Computed values

At the r²SCAN+rVV10 shifted to the HSE06 gap level, Ca2Cd2KSb3 (Pnma) shows a refractive index at 589 nm for light polarized along a of 3.99, a nb(589 nm) of 4.01 and a n (E ∥ c, λ = 589 nm) of 4.19.
At the r²SCAN+U level, AgCoO4Pt (Imma) shows a formation enthalpy of -0.79 eV/atom.
At the DFT-r2SCAN level, InIrZn (Imma) shows a minimum Ir–In interatomic distance of 2.66 Å and a minimum Ir–Zn interatomic distance of 2.66 Å.
According to r²SCAN + spin-orbit coupling, β-HgI2O6 has a valence-band spin splitting Δv of 7 meV, a valence-band spin-splitting coefficient α of 0.09 eV Å, a conduction-band spin splitting of 60 meV and a SOC-induced spin-splitting parameter α (conduction band) of 0.41 eV Å.